Calculated properties

zinc blende GaN, (110) slab, 6.4 Å film by HSE06@PBE -> ionization energy 6.65 eV; vs measured: GaN (P63mc): ionisation energy 7.5 eV (p-type; sum of electron affinity and band gap)
ordered Hf0.5Zr0.5C in P4/mmm, (110) slab, 9.4 Å film by PET-OMAD-S (machine-learned potential) -> surface energy 1.86 J/m2
MgTiAgTl, slab cut parallel to the (110) plane, about 10 Å thick by PBE -> work function 4.09 eV
wurtzite ZnS in P63mc, P substituting for S, 1 in 18 by PET-OMAD-S (machine-learned potential) -> substitution energy 2.01 eV
Cu4OS in P-43m, (110) slab, 6.4 Å film by PBE+U+D3(BJ) (remark: doubtful: it includes the strain energy of another functional's geometry) -> surface energy 0.92 J/m2
Mn3Si in Fm-3m, neutral Si-on-Mn antisite (next to 8 Mn), 32-atom cell by LAK -> net spin moment of the cell 57.15 μB, largest spin moment on one atom 2.963 μB
Mg2Zn3Cd3O8 in Pm by PBEsol -> mean electron effective mass 0.13 m_e
B2 CoFe in Pm-3m by PBE -> lattice constant a 2.845 Å; vs measured: a = 2.855 Å (CsCl type (B2))
Pt3PdSi4 in Pmc21 by MACE-MPA-0 (machine-learned potential) -> bulk modulus 178 GPa
HfGeO4 in Cmmm, (010) slab, 13.4 Å film by PBEsol -> electron affinity 6.27 eV
PtNiSi2 in Pmc21 by SevenNet-0 (machine-learned potential) -> volume 13.7 Å³/atom
In3Al3As2Sb4 in P3m1, neutral Al vacancy (VAl) (site 2 of 3), 48-atom cell by HSE06 -> calculated gap between filled and empty levels 0.000 eV
ordered In0.2Ga0.4Al0.4As in R3m, (11-20) slab, 6.1 Å film by LDA -> calculated band gap 0.20 eV
Al3As2Sb in P3m1, Te atom occupying an As lattice site (TeAs) (site 1 of 2), 1 in 8 by SCAN (remark: doubtful: it includes the strain energy of another functional's geometry) -> substitution energy 1.24 eV
YScTa2O8 in P2 by MACE-MPA-0 (machine-learned potential) -> volume 12.6 Å³/atom
TiPtSe2Te2 in Pm, neutral Se vacancy (VSe) (next to 1 Pt and 2 Ti), 24-atom cell by PBE+D3(BJ) -> density of states within about 0.4 eV of the Fermi level 0.372 states/eV per atom
PtNiAl3 in Cm, neutral Pt vacancy (VPt), under -0.5% of biaxial strain in the (11-20) plane, 30-atom cell by revPBE -> density of states within about 0.4 eV of the Fermi level 0.275 states/eV per atom
ordered CeSi0.5Ge0.5 in Pmn21, (100) slab, 3.9 Å film by LDA -> density of states within about 0.2 eV of the Fermi level 4.010 states/eV per atom, spin polarisation near the Fermi level 94.82 %, largest spin moment on one atom 0.888 μB
BePdF6 in R-3 by SevenNet-0 (machine-learned potential) -> volume 11.0 Å³/atom
ordered In0.8Ga0.2Sb0.6As0.4 in Cm by PBEsol -> energy of mixing from In4GaAs5 and In4GaSb5 in the Imm2 structure 20.73 meV/atom
CdZn5O6 in P3m1, Fe substituting for Zn (site 2 of 5), 1 in 20 by PBEsol -> substitution energy 1.15 eV
ordered Hf0.6Zr0.4N in C2/m, neutral N vacancy (VN) (next to 5 Hf and 1 Zr), 30-atom cell by PBE -> density of states within about 0.4 eV of the Fermi level 0.339 states/eV per atom
SnSi5C6 in Cm, neutral C-on-Si antisite (site 5 of 5), 24-atom cell by PBEsol -> calculated widest gap near the Fermi level 0.672 eV, calculated gap between filled and empty levels 0.672 eV
AgP2BiSe6 in R-3, two-dimensional structure, 1 layer by r²SCAN+D3(BJ) (remark: doubtful) -> electron affinity 3.97 eV